Computed values

According to r²SCAN, LaAuO3 in Pbcm has a closest Au–O contact distance of 1.98 Å and a closest La–O contact distance of 2.43 Å.
According to r2SCAN+rVV10, beryllium selenide in P4/nmm has an E_exf per unit area of 15.3 meV/Å^2, an energy cost per atom of exfoliating a layer of 51 meV/atom, an IE (monolayer) of 6.25 eV, a monolayer electron affinity of 2.67 eV and a geometric thickness of one layer (without vdW radii) of 2.68 Å.
At the r²SCAN level, the (210) surface of Ta3SiN4 in Pm-3m (ending in Ta2N2 over TaSiN2) shows a WF of 3.89 eV.
According to r2SCAN+rVV10, the (010) face of CuTiSn2S5 in Cmc21 (S termination above S and Cu) has a S surface-atom displacement along the outward normal, referenced to the slab center of -0.43 Å.
At the r2SCAN with HSE06 band edges level, Li on the Zn site in BiZn2VO6 in P-1 (site 2i at 0.28 0.39 0.67) shows a N_unpaired (q = +1) of 0.00, a N_unpaired (q = 0) of 1 and a N_unpaired (q = -1) of 0.00.
At the HSE06 level, interstitial H in Cs2UO2(P2O7) in Pmmn shows a transition level ε(+/0) measured from the VBM of 3.19 eV and a transition level ε(+/0) measured down from the CBM of 1.17 eV.
According to r2SCAN with HSE06 band edges, Cr on the Ga site in perovskite YGaO3 in Pnma (remark: Its formation energy is below zero at every Fermi level, so either the crystal takes up this defect in bulk, or a competing phase that would limit it isn't listed) has a zero-phonon line for electron capture in charge state +1 of 3.75 eV, a reorganisation energy λ for electron capture by a centre of charge +1 of 0.86 eV, an average phonon energy ⟨ħω⟩ for electron trapping at a defect of charge +1 of 79 meV, a HR factor S, lower limit (e⁻ capture, charge state +1) of 10.9, a classical nonradiative multiphonon (NMP) barrier for electron capture in charge state +1 of 2.45 eV and a free-to-bound emission peak (radiative electron capture, initial q = +1) of 2.90 eV.
At the r²SCAN level, the (001) surface of NdOs4B4 in P42/n (ending in Os2B2 over Nd) shows a B surface-atom displacement along the outward normal, referenced to the slab center of -0.16 Å and an Os surface-atom displacement along the outward normal, referenced to the slab center of -0.18 Å.
According to r²SCAN, the (010) surface of Pb2UTeO8 in P21/c (ending in O over Pb) has a surface energy γ of 0.81 J m⁻².
At the r2SCAN with HSE06 band edges level, a missing N atom in ordered In0.25Al0.75N in Cm (site 2a at 0.42 0 0.73) (remark: further charges may be stable) shows a transition level ε(2+/+) measured from the VBM of 0.13 eV, a transition level ε(2+/+) measured down from the CBM of 3.37 eV, a transition level ε(+/0) measured from the VBM of 3.46 eV and a transition level ε(+/0) measured down from the CBM of 0.04 eV.
At the HSE06 level, the complex formed by the H interstitial and Be on the B site in boron nitride in F-43m shows an E_b for p-type limit, E_F = E_v (> 0 is attractive) of 1.79 eV, an E_b for E_F = E_v + E_g/2 (> 0 is attractive) of 1.79 eV, an E_b for n-type limit, E_F = E_c (> 0 is attractive) of -0.30 eV and an E_b for neutral pair from neutral constituents (> 0 is attractive) of 5.72 eV.
According to r²SCAN, the (01-15) face of palmierite-type strontium orthovanadate (O termination above 2 O) has a surface energy γ of 0.73 J m⁻².
According to r²SCAN, a single hafnium impurity atom in χ-WCo3 (remark: it replaces W) has a dissolution enthalpy under solute-saturated conditions of 0.39 eV and a volume change of 4.6 Å³ per solute atom.
According to r2SCAN with HSE06 band edges, Sr on Ag's site in Ag2MgSnS4 in P-42m (remark: further charges may be stable) has a N_unpaired (q = +1) of 0.00 and a N_unpaired (q = 0) of 1.
According to HSE06, the (103) face of Ba2SrO3 in Fddd (Ba2SrO3 termination above Ba2SrO3, from the bulk band edges) has an electron affinity (EA) of 0.42 eV.
According to r2SCAN with HSE06 band edges, wurtzite InN in P63mc has a Fermi-level limit for hole doping measured upward from the top of the valence band of 0.07 eV and an n-type doping limit (E_CBM − E_F) of -2.86 eV.
According to HSE06, interstitial H in Al4SnSe7 in Pc has a transition level ε(+/−) measured from the VBM of 1.73 eV and a transition level ε(+/−) measured down from the CBM of 1.48 eV.
According to HSE06, a missing N atom in ordered Sc0.5Al0.5N in Pmc21 (site 2a at 0 0.18 0.56) has a transition level ε(3+/2+) measured from the VBM of 0.76 eV, a transition level ε(3+/2+) measured down from the CBM of 3.47 eV, a transition level ε(2+/+) measured from the VBM of 1.30 eV, a transition level ε(2+/+) measured down from the CBM of 2.92 eV, a transition level ε(+/0) measured from the VBM of 2.87 eV and a transition level ε(+/0) measured down from the CBM of 1.36 eV.
At the r2SCAN+rVV10 level, the (102) face of NbV3O10 in P-4m2 (2 O (out of NbO3) termination above V (out of VO), O, VO (out of VO3) and 2 O, from the bulk band edges) shows an electron affinity (EA) of 5.90 eV.
At the r2SCAN with HSE06 band edges level, a missing B atom in ZnTi(BO3)2 in P21/c shows a transition level ε(0/−) measured from the VBM of 1.98 eV, a transition level ε(0/−) measured down from the CBM of 2.40 eV, a transition level ε(−/3−) measured from the VBM of 2.09 eV and a transition level ε(−/3−) measured down from the CBM of 2.29 eV.
At the r2SCAN with HSE06 band edges level, the H interstitial in ordered Cd0.2Zn0.8S in P3m1 shows a transition level ε(+/−) measured from the VBM of 1.58 eV and a transition level ε(+/−) measured down from the CBM of 0.99 eV.
At the r2SCAN with HSE06 band edges level, N on the S site in CuCdGaS3 in Cm (site 2a at 0.15 0 0.87) (remark: further charges may be stable) shows a N_unpaired (q = 0) of 1 and a N_unpaired (q = -1) of 0.00.
At the r²SCAN level, the (101) face of infinite-layer LaNiO2 (a half layer of O termination above LaNiO) shows a mean tensile surface stress (τ_11 + τ_22)/2 of 0.9 N/m.
At the r2SCAN+rVV10 with HSE06 band edges level, Sb vacancy in Al2BiSb in I-42d shows a 0–0 transition energy for hole capture starting from charge state 0 of 0.64 eV, a structural relaxation energy after a defect of charge 0 captures a hole of 0.40 eV, a mean phonon energy ħω for hole capture at q = 0 of 8 meV, a lower-bound Huang-Rhys factor for capture of a hole by the defect with charge 0 of 49.5 and a ΔE_b (classical, nonradiative hole capture, q = 0) of 0.04 eV.